r2SCAN shifted to the HSE06 gap gives Ba2SrMoO6 (barium strontium molybdenum oxide) (space group Fm-3m) a direct absorption onset at α = 10 μm⁻¹ of 4.13 eV, a direct absorption coefficient at 589 nm of 0.00 per μm and a η_max of an ideal 0.5 μm thick solar cell (direct transitions only) of 0.3 %.